{"formula": "CrNbSi4", "sg": "C2/m", "xc": "r2SCAN", "plasma energy ħω_p [eV]": 3.65, "square root of the mean-square Fermi velocity [×10⁵ m/s]": 4.53, "product of resistivity and mean free path [×10⁻¹⁶ Ω m²]": 17.4, "minimum plasma frequency [eV]": 2.59, "largest principal plasma frequency [eV]": 4.59, "figure of merit ρλ along the optimal transport axis [×10⁻¹⁶ Ω m²]": 12.4}
{"formula": "La7Ca", "sg": "Fm-3m", "xc": "r2SCAN", "plasma energy ħω_p [eV]": 2.56, "square root of the mean-square Fermi velocity [×10⁵ m/s]": 3.12, "product of resistivity and mean free path [×10⁻¹⁶ Ω m²]": 25.5}
{"formula": "Ni5Ba2Ge3", "sg": "Ibam", "xc": "r2SCAN", "plasma energy ħω_p [eV]": 2.55, "square root of the mean-square Fermi velocity [×10⁵ m/s]": 2.87, "product of resistivity and mean free path [×10⁻¹⁶ Ω m²]": 23.8, "minimum plasma frequency [eV]": 0.78, "largest principal plasma frequency [eV]": 3.87, "figure of merit ρλ along the optimal transport axis [×10⁻¹⁶ Ω m²]": 11.0}
{"formula": "Ca2Rh3Al", "sg": "R-3m", "xc": "r2SCAN", "plasma energy ħω_p [eV]": 3.87, "square root of the mean-square Fermi velocity [×10⁵ m/s]": 4.97, "product of resistivity and mean free path [×10⁻¹⁶ Ω m²]": 17.1, "minimum plasma frequency [eV]": 3.72, "largest principal plasma frequency [eV]": 4.17, "figure of merit ρλ along the optimal transport axis [×10⁻¹⁶ Ω m²]": 16.3}
{"formula": "BaPt2SbAs", "sg": "P21/m", "xc": "r2SCAN", "plasma energy ħω_p [eV]": 4.10, "square root of the mean-square Fermi velocity [×10⁵ m/s]": 5.53, "product of resistivity and mean free path [×10⁻¹⁶ Ω m²]": 17.8, "minimum plasma frequency [eV]": 1.99, "largest principal plasma frequency [eV]": 4.93, "figure of merit ρλ along the optimal transport axis [×10⁻¹⁶ Ω m²]": 12.6}
{"formula": "SnNi6Mn", "sg": "P-6m2", "xc": "r2SCAN", "plasma energy ħω_p [eV]": 4.25, "square root of the mean-square Fermi velocity [×10⁵ m/s]": 3.10, "product of resistivity and mean free path [×10⁻¹⁶ Ω m²]": 10.6, "minimum plasma frequency [eV]": 3.89, "largest principal plasma frequency [eV]": 4.89, "figure of merit ρλ along the optimal transport axis [×10⁻¹⁶ Ω m²]": 8.03}
{"formula": "cubic perovskite FeBaO3", "xc": "r²SCAN+U", "plasma energy ħω_p [eV]": 3.18, "square root of the mean-square Fermi velocity [×10⁵ m/s]": 5.58, "product of resistivity and mean free path [×10⁻¹⁶ Ω m²]": 29.9, "spin polarization of the current [%]": 100}
{"formula": "Ca2Pd2Pt6P", "sg": "Amm2", "xc": "r2SCAN", "plasma energy ħω_p [eV]": 3.48, "square root of the mean-square Fermi velocity [×10⁵ m/s]": 4.67, "product of resistivity and mean free path [×10⁻¹⁶ Ω m²]": 20.0, "minimum plasma frequency [eV]": 2.23, "largest principal plasma frequency [eV]": 4.45, "figure of merit ρλ along the optimal transport axis [×10⁻¹⁶ Ω m²]": 12.8}
{"formula": "YSr4S5", "sg": "I4/m", "xc": "r²SCAN+rVV10", "plasma energy ħω_p [eV]": 2.78, "square root of the mean-square Fermi velocity [×10⁵ m/s]": 5.63, "product of resistivity and mean free path [×10⁻¹⁶ Ω m²]": 37.0, "minimum plasma frequency [eV]": 2.60, "largest principal plasma frequency [eV]": 3.11, "figure of merit ρλ along the optimal transport axis [×10⁻¹⁶ Ω m²]": 30.4}
{"formula": "Ni9La2Ca", "sg": "R-3m", "xc": "r2SCAN", "plasma energy ħω_p [eV]": 2.46, "square root of the mean-square Fermi velocity [×10⁵ m/s]": 2.48, "product of resistivity and mean free path [×10⁻¹⁶ Ω m²]": 21.9, "minimum plasma frequency [eV]": 2.03, "largest principal plasma frequency [eV]": 2.66, "figure of merit ρλ along the optimal transport axis [×10⁻¹⁶ Ω m²]": 19.6}
{"formula": "Al4GaCu3Y2", "sg": "P-4m2", "xc": "r2SCAN", "plasma energy ħω_p [eV]": 5.21, "square root of the mean-square Fermi velocity [×10⁵ m/s]": 7.11, "product of resistivity and mean free path [×10⁻¹⁶ Ω m²]": 13.9, "minimum plasma frequency [eV]": 4.26, "largest principal plasma frequency [eV]": 5.62, "figure of merit ρλ along the optimal transport axis [×10⁻¹⁶ Ω m²]": 12.0}
{"formula": "Pd6Y2Sb3", "sg": "P-62m", "xc": "r2SCAN", "plasma energy ħω_p [eV]": 2.90, "square root of the mean-square Fermi velocity [×10⁵ m/s]": 4.04, "product of resistivity and mean free path [×10⁻¹⁶ Ω m²]": 24.9, "minimum plasma frequency [eV]": 2.89, "largest principal plasma frequency [eV]": 2.92, "figure of merit ρλ along the optimal transport axis [×10⁻¹⁶ Ω m²]": 23.3}
{"formula": "Nb4CuSe8", "sg": "C2/m", "xc": "r²SCAN+rVV10", "plasma energy ħω_p [eV]": 2.10, "square root of the mean-square Fermi velocity [×10⁵ m/s]": 2.77, "product of resistivity and mean free path [×10⁻¹⁶ Ω m²]": 32.2, "minimum plasma frequency [eV]": 0.89, "largest principal plasma frequency [eV]": 3.03, "figure of merit ρλ along the optimal transport axis [×10⁻¹⁶ Ω m²]": 15.6}
{"formula": "AlNi4Y", "sg": "F-43m", "xc": "r2SCAN", "plasma energy ħω_p [eV]": 3.37, "square root of the mean-square Fermi velocity [×10⁵ m/s]": 2.91, "product of resistivity and mean free path [×10⁻¹⁶ Ω m²]": 13.2}
{"formula": "Pd7CuP2", "sg": "I4/mmm", "xc": "r2SCAN", "plasma energy ħω_p [eV]": 4.50, "square root of the mean-square Fermi velocity [×10⁵ m/s]": 5.10, "product of resistivity and mean free path [×10⁻¹⁶ Ω m²]": 13.9, "minimum plasma frequency [eV]": 4.33, "largest principal plasma frequency [eV]": 4.84, "figure of merit ρλ along the optimal transport axis [×10⁻¹⁶ Ω m²]": 12.8}
{"formula": "SrAu10In", "sg": "Pmmm", "xc": "r2SCAN", "plasma energy ħω_p [eV]": 4.68, "square root of the mean-square Fermi velocity [×10⁵ m/s]": 7.26, "product of resistivity and mean free path [×10⁻¹⁶ Ω m²]": 17.8, "minimum plasma frequency [eV]": 4.02, "largest principal plasma frequency [eV]": 5.56, "figure of merit ρλ along the optimal transport axis [×10⁻¹⁶ Ω m²]": 14.4}
{"formula": "Al3Sr2Si", "sg": "Pmm2", "xc": "r2SCAN", "plasma energy ħω_p [eV]": 2.99, "square root of the mean-square Fermi velocity [×10⁵ m/s]": 5.34, "product of resistivity and mean free path [×10⁻¹⁶ Ω m²]": 30.7, "minimum plasma frequency [eV]": 2.81, "largest principal plasma frequency [eV]": 3.09, "figure of merit ρλ along the optimal transport axis [×10⁻¹⁶ Ω m²]": 28.1}
{"formula": "Cu2Si", "sg": "C2/m", "xc": "r2SCAN", "plasma energy ħω_p [eV]": 6.27, "square root of the mean-square Fermi velocity [×10⁵ m/s]": 8.40, "product of resistivity and mean free path [×10⁻¹⁶ Ω m²]": 11.2, "minimum plasma frequency [eV]": 5.51, "largest principal plasma frequency [eV]": 6.84, "figure of merit ρλ along the optimal transport axis [×10⁻¹⁶ Ω m²]": 10.2}
{"formula": "La2CaSb2", "sg": "P4/mbm", "xc": "r²SCAN+rVV10", "plasma energy ħω_p [eV]": 1.50, "square root of the mean-square Fermi velocity [×10⁵ m/s]": 3.10, "product of resistivity and mean free path [×10⁻¹⁶ Ω m²]": 72.1, "minimum plasma frequency [eV]": 1.28, "largest principal plasma frequency [eV]": 1.60, "figure of merit ρλ along the optimal transport axis [×10⁻¹⁶ Ω m²]": 62.3}
{"formula": "ordered Hf0.5Zr0.5Pd", "sg": "P4/mmm", "xc": "r2SCAN", "plasma energy ħω_p [eV]": 6.45, "square root of the mean-square Fermi velocity [×10⁵ m/s]": 5.57, "product of resistivity and mean free path [×10⁻¹⁶ Ω m²]": 6.77, "minimum plasma frequency [eV]": 6.42, "largest principal plasma frequency [eV]": 6.51, "figure of merit ρλ along the optimal transport axis [×10⁻¹⁶ Ω m²]": 6.67}
{"formula": "NiCo2Ti5Zr2", "sg": "P4/mbm", "xc": "r2SCAN", "plasma energy ħω_p [eV]": 2.38, "square root of the mean-square Fermi velocity [×10⁵ m/s]": 1.88, "product of resistivity and mean free path [×10⁻¹⁶ Ω m²]": 18.3, "minimum plasma frequency [eV]": 1.95, "largest principal plasma frequency [eV]": 3.06, "figure of merit ρλ along the optimal transport axis [×10⁻¹⁶ Ω m²]": 11.9}
{"formula": "RhNb3C", "sg": "Cmcm", "xc": "r2SCAN", "plasma energy ħω_p [eV]": 3.53, "square root of the mean-square Fermi velocity [×10⁵ m/s]": 3.07, "product of resistivity and mean free path [×10⁻¹⁶ Ω m²]": 13.2, "minimum plasma frequency [eV]": 3.29, "largest principal plasma frequency [eV]": 3.69, "figure of merit ρλ along the optimal transport axis [×10⁻¹⁶ Ω m²]": 12.3}
{"formula": "In2Hf", "sg": "Cmmm", "xc": "r2SCAN", "plasma energy ħω_p [eV]": 3.88, "square root of the mean-square Fermi velocity [×10⁵ m/s]": 6.32, "product of resistivity and mean free path [×10⁻¹⁶ Ω m²]": 21.7, "minimum plasma frequency [eV]": 3.17, "largest principal plasma frequency [eV]": 4.20, "figure of merit ρλ along the optimal transport axis [×10⁻¹⁶ Ω m²]": 17.9}
{"formula": "TaFeCoAl", "sg": "F-43m", "xc": "r2SCAN", "plasma energy ħω_p [eV]": 3.76, "square root of the mean-square Fermi velocity [×10⁵ m/s]": 5.23, "product of resistivity and mean free path [×10⁻¹⁶ Ω m²]": 18.5}